First-principles data

- pristine α-Al2O3(0001), surface Al atom (bonded to 3 O, and to F of the adsorbate; 0.3 Å above the adsorbate-free surface's top heavy atom; Al-O 1.71 to 1.74 Å, Al-adsorbate F 1.78 Å) beside intact adsorbed SF4, areal coverage of 0.73 per square nanometer: HSE06 ΔSCF on r²SCAN+rVV10 geometries (remark: its lab check passed, but had no case like this; partly dissociated, with a bond stretched by over 18%; at best metastable, as a reacted form is lower) XPS chemical shift of Al 2p3/2 from the substrate component 0.01 eV